At the r²SCAN level, Ge5 Ru3 Sm2 in Ibam shows a wavelength of the reflectance dip of 440 nm and a reflectance at the local minimum of the reflection spectrum of 42 %. At the r²SCAN level, Al1 Nb1 Ni4 in C2/m shows a wavelength of the reflectance dip of 670 nm and a reflectance at the local minimum of the reflection spectrum of 46 %. According to r²SCAN, La3 Mg7 Pt4 in C2/m has a wavelength of the reflectance dip of 410 nm and a reflectance at the local minimum of the reflection spectrum of 43 %. At the r²SCAN+rVV10 level, InTiTe2 in P-3m1 shows a wavelength of the reflectance dip of 560 nm and a reflectance at the local minimum of the reflection spectrum of 36 %. According to r²SCAN, Ca2 Ge3 Mg1 Pt4 in P$\bar{4}$m2 has a wavelength of the reflectance dip of 400 nm and a reflectance at the local minimum of the reflection spectrum of 34 %. At the r²SCAN level, Cu1 Ge2 V1 in P4/nmm shows a wavelength of the reflectance dip of 430 nm and a reflectance at the local minimum of the reflection spectrum of 48 %. According to r²SCAN+rVV10, BaPdAs in I41md has a wavelength of the reflectance dip of 410 nm and a reflectance at the local minimum of the reflection spectrum of 25 %. According to r²SCAN+rVV10, Ba2 Cu2 P1 Sb1 in P$\bar{6}$m2 has a wavelength of the reflectance dip of 410 nm and a reflectance at the local minimum of the reflection spectrum of 32 %. At the r²SCAN level, Sc5Ru4Rh in P4/mmm shows a wavelength of the reflectance dip of 650 nm and a reflectance at the local minimum of the reflection spectrum of 33 %. At the r²SCAN level, Pt1 Ru3 Y4 in P4/mmm shows a wavelength of the reflectance dip of 400 nm and a reflectance at the local minimum of the reflection spectrum of 37 %. At the r²SCAN level, Bi2 Ge1 Hf6 in P$\bar{6}$2m shows a wavelength of the reflectance dip of 410 nm and a reflectance at the local minimum of the reflection spectrum of 33 %. At the r²SCAN level, Sc4RhPd3 in P4/mmm shows a wavelength of the reflectance dip of 430 nm and a reflectance at the local minimum of the reflection spectrum of 22 %. At the r²SCAN+rVV10 level, Ag3 Cl10 K4 in I4/mmm shows a wavelength of the reflectance dip of 410 nm and a reflectance at the local minimum of the reflection spectrum of 1 %. At the r²SCAN level, Cu1 In5 Y3 in P$\bar{6}$2m shows a wavelength of the reflectance dip of 610 nm and a reflectance at the local minimum of the reflection spectrum of 49 %. At the r²SCAN level, Ag1 In3 Pd1 Pt1 Y3 in P$\bar{6}$ shows a wavelength of the reflectance dip of 450 nm and a reflectance at the local minimum of the reflection spectrum of 47 %. At the r²SCAN level, In2 La1 Pd4 Sn1 in R$\bar{3}$m shows a wavelength of the reflectance dip of 420 nm and a reflectance at the local minimum of the reflection spectrum of 39 %.